Calculated properties

| compound | space group | system | theory | remark | result |
|---|---|---|---|---|---|
| ordered Hf₀.₅Ti₀.₅Se₁.₅Te₀.₅ | P2₁/m | Nb at the Ti position, substituted fraction x = 1/4 | r2SCAN+rVV10 | doubtful: it includes the strain energy of another functional's geometry | ΔE_sub 1.21 eV |
| In₂ZnLa₃ | P4/mmm | (110)-oriented surface, 10.6 Å thick layer | r2SCAN+SOC | doubtful: it includes the strain energy of another functional's geometry | surface energy σ 0.80 J/m^2 |